Simulation summary

## tetragonal Zr2AgGa [P4/mmm]
PET-MAD-S 1.6 (machine-learned potential) results
mean atomic volume: 19 Å³/atom

## rhombohedral Mg5S2SeTe2 [R3m]
r²SCAN results
mean atomic volume: 28 Å³/atom